Calculated properties

Co₄HfGa₃ (Im3̄m) / MACE-MPA-0 (machine-learned potential) / E_f: -0.34 eV atom⁻¹
CaAl₂O₄ (P2₁/m), -2.4% uniaxial strain along [100] / r2SCAN meta-GGA / maximum first-shell bond length around oxygen: 1.964 Å / mean ε_trans: 0.417 %
ordered Cd₀.₂Zn₀.₈O (R3m), +3% biaxial strain in the (0001) plane / DD-r2SCANH / calculated bandgap: 2.25 eV
BAl₂N₃ (Cc), +2% biaxial strain in the (100) plane / PBE0-1/3 / calculated minimum direct energy gap: 5.939 eV